DFT results

1. BNbO4 (I41/amd), (110) surface, 6.7 Å film: PBE0@PBE CBM depth below vacuum 4.06 eV